- Tl5Ag3(P2S6)2 (C2/c): r²SCAN+rVV10 theoretical density 5.37 g/cm^3, formation energy ΔE_cp relative to the most competing phases -1 meV atom⁻¹, cohesion energy 3.44 eV per atom
- L12 MnNi3 (Pm-3m, No. 221), point defect C_i: DFT-r2SCAN binding energy for single-C insertion -0.38 eV, ΔV_rel(C_i) 6.4 Å3, ΔM_tot of the cell on adding one C atom 0.29 Bohr magnetons
- Hf2AgCd (P4mm, No. 99): DFT-r2SCAN net spin moment 0.00 Bohr magnetons per atom
- ordered Cd0.8Zn0.2S (I-4, No. 82), (120) surface: DFT-r2SCAN γ_surf 0.48 J/m²
- Sn7TaO16 (C2, No. 5): r²SCANh net spin moment 0.00 Bohr magnetons per atom
- witherite (barium carbonate) (Pnma, No. 62): r²SCAN+rVV10 formation enthalpy -2.50 eV per atom [lab value: formation enthalpy = -1216.3 kJ/mol (witherite, 298 K)]
- CoGa2 (P4/mmm, No. 123): DFT-r2SCAN lowest antisite pair formation energy 2.33 eV
- perovskite sodium antimonate, (100) surface: r²SCAN+rVV10 (remark: about 1.5 eV less on a face of like energy) semilocal EA 4.88 eV, ionization energy (IE) calculated with a semilocal XC functional 7.08 eV
- Sc(TeO3)F (P2_1/m, No. 11), (110) surface: DFT-r2SCAN γ_surf 0.60 J/m²
- RhSiS3 (R-3): r²SCAN+rVV10 bulk modulus K 50 GPa
- titanium disulfide (TiS2) (R-3m, No. 166), point defect N_i: the study of a defect (r²SCAN+rVV10, against HSE06's band edges) defect formation energy at mid-gap under the most favorable growth conditions 2.10 eV, interstitial formation energy at mid-gap (elemental reference) 1.07 eV
- ordered Hf0.25Zr0.75O2 (I-42m, No. 121): DFT-r2SCAN electronic contribution to the dielectric constant 4.99, lowest optical phonon frequency at Γ 73 cm^-1, maximum phonon frequency ω_max at Γ (with NAC) 740 cm^-1
- TiTe7S8O32 (P1): DFT-HSE06 calculated band-gap energy 3.99 eV
- Cs4InI5 (R-3m, No. 166): DFT-HSE06 calculated band-gap energy 4.04 eV
- MgB9N (R-3m, No. 166), point defect F_i: DFT-r2SCAN binding energy for single-F insertion 0.35 eV, ΔV_rel(F_i) 8.5 Å3, ΔM_tot of the cell on adding one F atom 0.00 Bohr magnetons
- Ba2MoO4 (I4/mmm): DFT-r2SCAN largest atomic magnetic moment 0.91 Bohr magnetons, spontaneous magnetization 0.00 T, magnitude of the spin polarization at the Fermi level 0.00 %, energy of the lowest non-ferromagnetic order relative to the ferromagnetic state -59 meV per magnetic atom